Calculated properties

inverse spinel nickel manganite in P4_122, No. 91 was studied in r2SCAN+U, where its overpotential for the oxygen evolution reaction (OER) equals 0.88 V, its Gibbs free energy change for converting adsorbed OH to adsorbed O equals 2.11 eV and its ΔG_OH* equals 1.62 eV.
Within r2SCAN+U, potassium nickel phosphate in Pna2_1, No. 33 is found to have an overpotential for the oxygen evolution reaction (OER) of 1.04 V, a Gibbs free energy change for converting adsorbed OH to adsorbed O of 2.27 eV, a ΔG_OH* of 1.66 eV and an absolute deviation of ΔG_O − ΔG_OH from 1.6 eV of 0.67 eV.
ferrous tungstate in P-1, No. 2 (u: Fe 0) was studied in r2SCAN+U with 0 eV on Fe, where its overpotential for the oxygen evolution reaction (OER) equals 0.51 V, its Gibbs free energy change for converting adsorbed OH to adsorbed O equals 1.74 eV and its ΔG_OH* equals 0.24 eV.
rhodium orthovanadate in Cmcm, No. 63 (face: (0 1 0)) was studied in r2SCAN+U, where its overpotential for the oxygen evolution reaction (OER) equals 0.37 V, its Gibbs free energy change for converting adsorbed OH to adsorbed O equals 1.60 eV and its ΔG_OH* equals 0.88 eV.
Within r2SCAN+U, wolframite-type manganese tungsten oxide is found to have an overpotential for the oxygen evolution reaction (OER) of 0.95 V, a Gibbs free energy change for converting adsorbed OH to adsorbed O of 2.18 eV and a ΔG_OH* of 1.19 eV.
cobalt(II) pyrovanadate in P-1, No. 2 was studied in DFT (r2SCAN), where its overpotential for the oxygen evolution reaction (OER) equals 0.33 V, its Gibbs free energy change for converting adsorbed OH to adsorbed O equals 1.56 eV, its ΔG_OH* equals 1.30 eV and its absolute deviation of ΔG_O − ΔG_OH from 1.6 eV equals 0.04 eV.
Within r2SCAN+U, nickel(II) chromite in Imma, No. 74 is found to have an overpotential for the oxygen evolution reaction (OER) of 0.85 V, a Gibbs free energy change for converting adsorbed OH to adsorbed O of 0.86 eV, a ΔG_OH* of 0.57 eV and an absolute deviation of ΔG_O − ΔG_OH from 1.6 eV of 0.74 eV.
ilmenite-type manganese metastannate in R-3, No. 148 was studied in r2SCAN+U, where its overpotential for the oxygen evolution reaction (OER) equals 0.58 V, its Gibbs free energy change for converting adsorbed OH to adsorbed O equals 1.81 eV and its ΔG_OH* equals 0.96 eV.
Within r2SCAN+U, wolframite-type manganese(II) molybdate in P2/c, No. 13 (face: (1 1 0)) is found to have an overpotential for the oxygen evolution reaction (OER) of 0.96 V, a Gibbs free energy change for converting adsorbed OH to adsorbed O of 2.19 eV and a ΔG_OH* of 1.02 eV.
Within r2SCAN+U, CoVO3 in P-1, No. 2 is found to have an overpotential for the oxygen evolution reaction (OER) of 0.68 V, a Gibbs free energy change for converting adsorbed OH to adsorbed O of 1.91 eV and a ΔG_OH* of 0.41 eV.